DFT results

Crystal & Space group & System & Theory & Remark & Result \\
\hline
tetragonal NiCu$_2$In & P4/mmm, no. 123 & - & PET-OMat-S (machine-learned potential) & - & volume 13.8 Å³ per atom \\
orthorhombic Lu$_3$ScSe$_3$O$_4$ & Amm2, no. 38 & - & r2SCAN meta-GGA & doubtful & long-wavelength refractive index (mean over directions) 4.047 \\
cubic copper(I) tetracyanoborate & P-43m, no. 215 & +2.4% equibiaxial strain in (111) & r2SCAN+D3(BJ) & - & static dielectric constant 3.3 \\
hexagonal CrGe$_2$ & P6$_2$22, no. 180 & - & DFT (PBEsol) & - & volume 13.5 Å³ per atom \\
GaAlAs2 & P3m1 & +1.5% biaxial strain in the (0001) plane, other dimensions held & r2SCAN0 & - & calculated smallest direct gap 2.236 eV \\
AgZnInSe3 & Cm & on the lattice of AgCdInSe3 & r2SCAN meta-GGA & - & mean distance to the nearest neighbour 2.561 Å; mean distance from the Zn site to its 4 nearest neighbours 2.536 Å \\
NaGa4 & I4/mmm & - & DFT (PBEsol) & - & calculated band gap 0.00 eV \\
hexagonal W$_3$Te$_4$ & P6$_3$/m, no. 176 & uniaxial strain ∥ [1-100]: +3%, transverse dimensions constant & DFT (PBEsol) & - & density of states within about 0.4 eV of the Fermi level 0.606 states/eV per atom; energy relative to the unstrained cell 6.632 meV/atom; uniaxial stress, positive in tension 2.833 GPa \\
Sr2PtZn & P4/mmm & - & MS-B86bl & - & formation energy -0.34 eV per atom \\
BaCaAg4Si4 & Cmmm & - & r2SCAN meta-GGA & - & density 5.851 g/cm³; mean distance to the nearest neighbour 2.649 Å; lattice constant a 6.260 Å; lattice constant b 10.48 Å; lattice constant c 6.236 Å; mean distance from the Ag site to its 4 nearest neighbours 2.644 Å \\
SrRu2Si2 & I4/mmm & - & OFR2 & - & volume 18.0 Å³ per atom \\
Ag3SbO4 & R3c & - & r2SCAN meta-GGA & - & calculated band gap 0.00 eV \\